PBEsol (partly with r2SCAN force constants) + T-matrix and Boltzmann transport gives interstitial Al in zinc-blende BP in F-43m (charge +3, no free-carrier scattering) (remark: the same calculation in r2SCAN missed its lab check on dopants that give free carriers; from a small supercell, whose images affect the defect strongly) a threshold defect concentration (lowering the lattice thermal conductivity at 300 K by 10%) of 6.1e+18 cm⁻³ and a threshold defect concentration (lowering the lattice thermal conductivity at 300 K by 50%) of 9.3e+19 cm⁻³. r2SCAN + T-matrix and Boltzmann transport gives P on Zn's site in ZnInGaO4 in R3m (ordered model, charge +3, no free-carrier scattering, averaged over directions) (remark: this method missed its lab check on dopants that give free carriers; the defect's scattering is probably a little low; the real, disordered material conducts heat much less well) a threshold defect concentration (lowering the lattice thermal conductivity at 300 K by 10%) of 1.5e+19 cm⁻³ and a threshold defect concentration (lowering the lattice thermal conductivity at 300 K by 50%) of 3e+20 cm⁻³. r2SCAN + T-matrix and Boltzmann transport predicts that a substitutional S impurity at the O site in monoclinic HfO2 (threefold O site, neutral, S relaxed off the site, averaged over directions) (remark: this method missed its lab check; the host's anharmonic force constants fit less well than usual) has a threshold defect concentration (lowering the lattice thermal conductivity at 300 K by 10%) of 5.8e+19 cm⁻³ and a threshold defect concentration (lowering the lattice thermal conductivity at 300 K by 50%) of 9.4e+20 cm⁻³. PBEsol (partly with r2SCAN force constants) + T-matrix and Boltzmann transport predicts that a substitutional P impurity at the Ga site in zinc blende GaAs in F-43m (neutral) (remark: the same calculation in r2SCAN missed its lab check; from a small supercell, whose images affect the defect strongly; the force constants are rough) has a threshold defect concentration (lowering the lattice thermal conductivity at 300 K by 10%) of 2.4e+18 cm⁻³ and a threshold defect concentration (lowering the lattice thermal conductivity at 300 K by 50%) of 5.9e+19 cm⁻³. r2SCAN + T-matrix and Boltzmann transport gives Y on Sn's site in rutile SnO2 in P42/mnm (charge -1, no free-carrier scattering, averaged over directions) (remark: this method missed its lab check on dopants that give free carriers; the defect's scattering is probably a little low) a threshold defect concentration (lowering the lattice thermal conductivity at 300 K by 10%) of 5.8e+19 cm⁻³. HSE06 (partly with r2SCAN force constants) + T-matrix and Boltzmann transport gives a substitutional C impurity at the O site in bixbyite In2O3 in Ia-3 (charge -1, 1 unpaired electron, no free-carrier scattering) (remark: the same calculation in r2SCAN missed its lab check on dopants that give free carriers; the defect's scattering is probably a little low; leaves out scattering by the defect's spin or reorientation; the change in the bonds probably reaches beyond the atoms calculated) a threshold defect concentration (lowering the lattice thermal conductivity at 300 K by 10%) of 1.1e+20 cm⁻³. HSE06 (partly with r2SCAN force constants) + T-matrix and Boltzmann transport predicts that a substitutional Cl impurity at the P site in B3 AlP (charge +2, no free-carrier scattering) (remark: the same calculation in r2SCAN missed its lab check on dopants that give free carriers; the defect's scattering is probably a little low) has a threshold defect concentration (lowering the lattice thermal conductivity at 300 K by 10%) of 3.8e+18 cm⁻³ and a threshold defect concentration (lowering the lattice thermal conductivity at 300 K by 50%) of 8.9e+19 cm⁻³. HSE06 (partly with r2SCAN force constants) + T-matrix and Boltzmann transport predicts that a substitutional Zn impurity at the C site in 3C-SiC (charge +4, Zn relaxed off the site, like an interstitial beside a vacancy, no free-carrier scattering) (remark: the same calculation in r2SCAN missed its lab check on dopants that give free carriers; the defect's scattering is probably a little low; may not be converged in the phonon mesh; from a small supercell, whose images affect the defect strongly) has a threshold defect concentration (lowering the lattice thermal conductivity at 300 K by 10%) of 1.6e+18 cm⁻³ and a threshold defect concentration (lowering the lattice thermal conductivity at 300 K by 50%) of 3e+19 cm⁻³. HSE06 (partly with r2SCAN force constants) + T-matrix and Boltzmann transport predicts that Y on C's site in C in Fd-3m (charge -1, no free-carrier scattering) (remark: the same calculation in r2SCAN missed its lab check on dopants that give free carriers; from a small supercell, whose images affect the defect strongly) has a threshold defect concentration (lowering the lattice thermal conductivity at 300 K by 10%) of 1e+18 cm⁻³ and a threshold defect concentration (lowering the lattice thermal conductivity at 300 K by 50%) of 1.4e+19 cm⁻³. HSE06 (partly with r2SCAN force constants) + T-matrix and Boltzmann transport gives H on N's site in β-Si3N4 in P63/m (2c (on the threefold axis) N site, charge +2, no free-carrier scattering, averaged over directions) (remark: the same calculation in r2SCAN missed its lab check on dopants that give free carriers; the defect's scattering is probably a little low; this method makes the pure crystal's conductivity far too high; a defect's relative effect may be much too large; rough, as a distortion around the defect is nearly unstable) a threshold defect concentration (lowering the lattice thermal conductivity at 300 K by 10%) of 5.3e+18 cm⁻³ and a threshold defect concentration (lowering the lattice thermal conductivity at 300 K by 50%) of 7.8e+19 cm⁻³. r2SCAN + T-matrix and Boltzmann transport gives interstitial Fe in β-Ga2O3 in C2/m (charge +1, 3 unpaired electrons, no free-carrier scattering, averaged over directions) (remark: this method missed its lab check on dopants that give free carriers; the defect's scattering is probably a little low; leaves out scattering by the defect's spin or reorientation; rough, as an atom is too loosely held to be harmonic) a threshold defect concentration (lowering the lattice thermal conductivity at 300 K by 10%) of 2.6e+19 cm⁻³ and a threshold defect concentration (lowering the lattice thermal conductivity at 300 K by 50%) of 4.3e+20 cm⁻³. HSE06 (partly with r2SCAN force constants) + T-matrix and Boltzmann transport predicts that a substitutional C impurity at the O site in periclase (MgO) (neutral, 2 unpaired electrons) (remark: the same calculation in r2SCAN missed its lab check; leaves out scattering by the defect's spin or reorientation; the change in the bonds probably reaches beyond the atoms calculated) has a threshold defect concentration (lowering the lattice thermal conductivity at 300 K by 10%) of 5.4e+19 cm⁻³ and a threshold defect concentration (lowering the lattice thermal conductivity at 300 K by 50%) of 8.1e+20 cm⁻³. HSE06 (partly with r2SCAN force constants) + T-matrix and Boltzmann transport gives a substitutional B impurity at the Ga site in wurtzite GaN in P63mc (neutral, averaged over directions) (remark: the same calculation in r2SCAN missed its lab check; from a small supercell, whose images affect the defect strongly) a threshold defect concentration (lowering the lattice thermal conductivity at 300 K by 10%) of 1.5e+19 cm⁻³ and a threshold defect concentration (lowering the lattice thermal conductivity at 300 K by 50%) of 2.6e+20 cm⁻³. r2SCAN + T-matrix and Boltzmann transport gives interstitial Si in zinc-blende GaP in F-43m (charge +2, no free-carrier scattering) (remark: this method missed its lab check on dopants that give free carriers; the defect's scattering is probably a little low) a threshold defect concentration (lowering the lattice thermal conductivity at 300 K by 10%) of 7.4e+18 cm⁻³ and a threshold defect concentration (lowering the lattice thermal conductivity at 300 K by 50%) of 1.2e+20 cm⁻³. HSE06 (partly with r2SCAN force constants) + T-matrix and Boltzmann transport predicts that interstitial Mg in zinc blende Ge0.5Si0.5 (ordered model, charge +2, no free-carrier scattering) (remark: the same calculation in r2SCAN missed its lab check on dopants that give free carriers; the real, disordered material conducts heat much less well) has a threshold defect concentration (lowering the lattice thermal conductivity at 300 K by 10%) of 1.6e+19 cm⁻³ and a threshold defect concentration (lowering the lattice thermal conductivity at 300 K by 50%) of 2.7e+20 cm⁻³. HSE06 (partly with r2SCAN force constants) + T-matrix and Boltzmann transport predicts that interstitial H in alpha-Al2O3 in R-3c (charge -1, no free-carrier scattering, averaged over directions) (remark: the same calculation in r2SCAN missed its lab check on dopants that give free carriers; the defect's scattering is probably a little low) has a threshold defect concentration (lowering the lattice thermal conductivity at 300 K by 10%) of 6.6e+19 cm⁻³. PBEsol (partly with r2SCAN force constants) + T-matrix and Boltzmann transport predicts that Te on P's site in zinc-blende InP in F-43m (charge +1, no free-carrier scattering) (remark: the same calculation in r2SCAN missed its lab check on dopants that give free carriers; the defect's scattering is probably a little low) has a threshold defect concentration (lowering the lattice thermal conductivity at 300 K by 10%) of 1.9e+18 cm⁻³ and a threshold defect concentration (lowering the lattice thermal conductivity at 300 K by 50%) of 5.5e+19 cm⁻³. PBEsol (partly with r2SCAN force constants) + T-matrix and Boltzmann transport gives a substitutional Co impurity at the B site in cubic BAs in F-43m (charge -1, 3 unpaired electrons, no free-carrier scattering) (remark: the same calculation in r2SCAN missed its lab check on dopants that give free carriers; leaves out scattering by the defect's spin or reorientation; from a small supercell, whose images affect the defect strongly) a threshold defect concentration (lowering the lattice thermal conductivity at 300 K by 10%) of 6.1e+17 cm⁻³ and a threshold defect concentration (lowering the lattice thermal conductivity at 300 K by 50%) of 7e+18 cm⁻³. HSE06 (partly with r2SCAN force constants) + T-matrix and Boltzmann transport predicts that Ag on Al's site in wurtzite AlN in P63mc (charge -2, no free-carrier scattering, averaged over directions) (remark: the same calculation in r2SCAN missed its lab check on dopants that give free carriers; the defect's scattering is probably a little low; from a small supercell, whose images affect the defect strongly) has a threshold defect concentration (lowering the lattice thermal conductivity at 300 K by 10%) of 2.5e+18 cm⁻³ and a threshold defect concentration (lowering the lattice thermal conductivity at 300 K by 50%) of 4.5e+19 cm⁻³. r2SCAN + T-matrix and Boltzmann transport gives substitutional Nb in diamond cubic Si in Fd-3m (charge +1, Nb relaxed off the site, no free-carrier scattering) (remark: this method missed its lab check on dopants that give free carriers) a threshold defect concentration (lowering the lattice thermal conductivity at 300 K by 10%) of 2.9e+18 cm⁻³ and a threshold defect concentration (lowering the lattice thermal conductivity at 300 K by 50%) of 5.2e+19 cm⁻³. HSE06 (partly with r2SCAN force constants) + T-matrix and Boltzmann transport gives a substitutional As impurity at the O site in B4 ZnO (neutral, 1 unpaired electron, averaged over directions) (remark: the same calculation in r2SCAN missed its lab check; leaves out scattering by the defect's spin or reorientation) a threshold defect concentration (lowering the lattice thermal conductivity at 300 K by 10%) of 4.1e+18 cm⁻³ and a threshold defect concentration (lowering the lattice thermal conductivity at 300 K by 50%) of 7.8e+19 cm⁻³. r2SCAN + T-matrix and Boltzmann transport predicts that Sn on Ge's site in rutile GeO2 in P42/mnm (neutral, averaged over directions) (remark: this method missed its lab check) has a threshold defect concentration (lowering the lattice thermal conductivity at 300 K by 10%) of 6.6e+19 cm⁻³.